a mean-field microkinetic model on r2SCAN+rVV10//rev-vdW-DF2 (worse than guessing on published processes) gives Pt(CH3)2(CO)2 + O2 + CH3OH thermal ALD of Pt on an Pt(111) substrate, reactants dosed in the order listed (doses: 10 Pa for 2 s then 100 Pa for 10 s then 100 Pa for 10 s, with 5 s purges) (remark: this model missed its lab check; the model has no sink for the precursor's carbon, so any that stays limits growth; saturation is unsure, as dense layers rebuild the surface; no growth of Pt, with solid C favoured; that may be false, as this functional puts deposition too far uphill) a net Pt deposition per ALD cycle at 100 °C of 0.032 atoms/nm².